First-principles data

| Crystal | Symmetry | Method | Result |
|---|---|---|---|
| Pd3AuIn | Cmcm | r2SCAN | σ_abs/V for a small spherical nanoparticle in water at λ = 400–700 nm 19 μm²/μm³; σ_abs/V for a small spherical nanoparticle in water at λ = 700–1350 nm 5.8 μm²/μm³ |
| Ti4Fe | I4/mmm, no. 139 | r2SCAN | reflectance at a wavelength of 450 nm 54 %; reflectance at a wavelength of 550 nm 55 %; reflectance at a wavelength of 633 nm 54 %; reflectance at a wavelength of 650 nm 53 % |
| ScCuAu2 | Pmmn, no. 59 | r2SCAN | theoretical bandgap energy 0.00 eV |
| ordered NaAlTe0.5S1.5 | C2, no. 5 | r2SCAN+rVV10 | m*_DOS (electrons) 0.34 m₀; conduction-band effective DOS at room temperature 4.9e+18 cm^-3; energy separation to the next conduction band 0.30 eV; effective mass of holes 2.2 m₀; hole DOS effective mass 4.6 m₀; VB effective density of states at room temperature 2.5e+20 cm^-3 |
| YCoP | I4_1md, no. 109 | r2SCAN | unscreened free-carrier plasma energy ħω_p 3.16 eV; minimum Drude plasma frequency over polarization directions 3.03 eV; energy of the lowest-lying plasmon 17.03 eV; LSPR quality factor −ε′/ε″ (λ = 633 nm) 0.45; percentage of solar radiation absorbed by an opaque slab 46 %; daylight transmission at 10 nm thickness 39 % |
| Nb10Ga6C | P-31m, no. 162 | r2SCAN | average Bader charge of Nb 0.82 e; average Bader charge of Ga -1.06 e; average Bader charge of C -1.88 e |
| InIr3Te5 | P2/m, no. 10 | r2SCAN | heat of formation -0.36 eV atom⁻¹ |
| Sr3Ga9Al2 | Immm, no. 71 | r2SCAN | unscreened free-carrier plasma energy ħω_p 5.04 eV; minimum Drude plasma frequency over polarization directions 4.64 eV; energy of the lowest-lying plasmon 13.09 eV; LSPR quality factor −ε′/ε″ (λ = 633 nm) 0.10; percentage of solar radiation absorbed by an opaque slab 33 %; daylight transmission at 10 nm thickness 14 % |
| NiCu3 | P6_3/mmc, no. 194 | r2SCAN | average volume per atom 11.2 A^3/atom |
| Cu3(AsF6)F6 | Im-3m, no. 229 | r2SCAN | heat of formation -1.90 eV atom⁻¹ |
| Ni2Au2In | Imma, no. 74 | r2SCAN | electric field gradient (EFG) Vzz at nickel nuclei -0.78 ×10²¹ V/m²; Ni-site field-gradient asymmetry parameter 0.05; absolute value of the nuclear quadrupole coupling constant of nickel 3.05 MHz; highest Ni NQR frequency 1.52 MHz; electric field gradient (EFG) Vzz at indium nuclei 11.0 ×10²¹ V/m²; In-site field-gradient asymmetry parameter 0.82 |
| Ba3DyInS6 | R-3c, no. 167 | r2SCAN+rVV10 | average volume per atom 26.4 A^3/atom |